| Compound | Symmetry | System | Method | Remark | Result |
|---|---|---|---|---|---|
| Fe2PCl | P4mm | sheet, 1 layer | DFT-LDA | doubtful | cleavage energy 0.4 J/m2 |
| Li4H8O4I2BrCl | Pm, #6 | - | MACE-MPA-0 (machine-learned potential) | - | energy of formation -1.4 eV/atom |
| PbCdSeTe | R3m | (11-20) surface, 6.4 Å film | GGA-PBE | doubtful: it includes the strain energy of another functional's geometry | surface energy 0.2 J/m2 |
| Sc2AlInN4 | Pmm2, #25 | - | PET-OMat-S+D3(BJ) (machine-learned potential) | - | energy of formation -1.3 eV/atom |